Simulation summary

When cinnabar-type HgO (P3121) is calculated with PBE+D3(BJ), the harmonic average of the effective mass of holes over crystal directions is 1.677 m0.
We ran DFT-PBE on Rh2O3 (R-3c) (+1% biaxial strain in the (0001) plane) and found that its harmonic average of the effective mass of holes over crystal directions is 2.067 m0, its E_strain is 2.054 meV/atom and its average in-plane stress (σxx + σyy)/2 (tensile > 0) is 3.052 GPa.
When CdZn4S5 (P3m1) (-2% biaxial strain in the (0001) plane) is calculated with mBJ, the harmonic average of the effective mass of holes over crystal directions is 0.850 m0.
We ran DFT (r2SCAN) on CsFeS2 (Immm) (+1.5% uniaxial strain along [010]) (remark: doubtful) and found that its harmonic average of the effective mass of holes over crystal directions is 1.457 m0.
We ran PBE+D3(BJ) on beta-cristobalite silica (Fd3̄m) ([001] axis strained by +3.6%, remaining dimensions unchanged) (remark: doubtful) and found that its harmonic average of the effective mass of holes over crystal directions is 1.438 m0.
We ran DFT (r2SCAN) on Ca₂TiZrO₆ (P4/mmm) (at 8 gigapascals) (remark: doubtful) and found that its harmonic average of the effective mass of holes over crystal directions is 1.287 m0.
We ran DFT-PBEsol on La₄Zr₃O₁₂ (R3̄) and found that its harmonic average of the effective mass of holes over crystal directions is 1.095 m0.
When InGaO₃ (R32) (-2.25% biaxial (0001) strain at constant perpendicular cell length) is calculated with DFT-PBE (remark: doubtful), the harmonic average of the effective mass of holes over crystal directions is 2.250 m0 and the E_strain is 18.01 meV/atom.
We ran DFT-PBEsol on β-silicon nitride (P6₃/m) (-1.2% [11̄00] uniaxial strain) and found that its harmonic average of the effective mass of holes over crystal directions is 0.997 m0, its E_strain is 1.497 meV/atom and its uniaxial normal stress (compression negative) is -3.704 GPa.
When HfTiBr₅Cl₃ (P1) (+1.5% equibiaxial strain in (001)) is calculated with PBE+D3(BJ) (remark: doubtful), the harmonic average of the effective mass of holes over crystal directions is 1.611 m0.
We ran DFT-PBE on Bi₃V₃N₈ (Pm) (-2.4% [100] uniaxial strain) (remark: doubtful) and found that its harmonic average of the effective mass of holes over crystal directions is 0.794 m0.
We ran rev-vdW-DF2 on Ge₂SbScTe₅ (P3m1) (+2% [11̄00] uniaxial strain) and found that its harmonic average of the effective mass of holes over crystal directions is 0.142 m0, its E_strain is 1.962 meV/atom and its uniaxial normal stress (compression negative) is 0.996 GPa.
We ran PW91 on ordered Ge₂.₅Si₀.₅N₄ (R3̄m) and found that its harmonic average of the effective mass of holes over crystal directions is 0.781 m0.
When Sn₂ZrTiO₆ (P4mm) is calculated with DFT-PBE, the harmonic average of the effective mass of holes over crystal directions is 0.490 m0.
When CsCu₂I₃ (Cmcm) is calculated with AM05, the harmonic average of the effective mass of holes over crystal directions is 1.034 m0.
We ran optB88-vdW on a sheet of GaSe and found that its harmonic average of the effective mass of holes over crystal directions is 2.270 m0.
We ran mBJ on GaScAl₂O₆ (Imm2) (remark: doubtful) and found that its harmonic average of the effective mass of holes over crystal directions is 1.701 m0.
We ran DFT (r2SCAN) on RbCa₄AsO₃ (P6̄m2) and found that its harmonic average of the effective mass of holes over crystal directions is 2.226 m0.
We ran DFT (r2SCAN) on CdHgZnTe₃ (Imm2) (-1.5% equibiaxial strain in (001)) and found that its harmonic average of the effective mass of holes over crystal directions is 0.133 m0, its E_strain is 2.329 meV/atom and its average in-plane stress (σxx + σyy)/2 (tensile > 0) is -0.729 GPa.
We ran DFT (r2SCAN) on Cs₃LaBr₆ (Fm3̄m) (remark: doubtful) and found that its harmonic average of the effective mass of holes over crystal directions is 2.752 m0.
We ran DFT-PBEsol on Rb₁₂IClBr₁₀ (C2/m) (at 1.5 gigapascals) (remark: doubtful) and found that its harmonic average of the effective mass of holes over crystal directions is 1.097 m0.
We ran vdW-DF2 on ordered Sn₀.₇₅Si₀.₂₅O₂ (R3̄) (+2.4% biaxial (0001) strain at constant perpendicular cell length) and found that its harmonic average of the effective mass of holes over crystal directions is 2.517 m0.
When Hf₃SnO₈ (Pmm2) (-2% [100] uniaxial strain) is calculated with DFT-PBEsol, the harmonic average of the effective mass of holes over crystal directions is 1.380 m0.
We ran DFT (LDA) on cubic perovskite cesium calcium fluoride (Pm3̄m) (+3% equibiaxial strain in (001)) (remark: doubtful) and found that its harmonic average of the effective mass of holes over crystal directions is 3.570 m0.